First-principles data

r2SCANh run on tetragonal LuMgNO [#123] finished: computed minimum vertical band gap = 2.059 eV
AM05 run on orthorhombic CaPt2SrZn [#44] finished: formation energy per atom = -0.7 eV atom⁻¹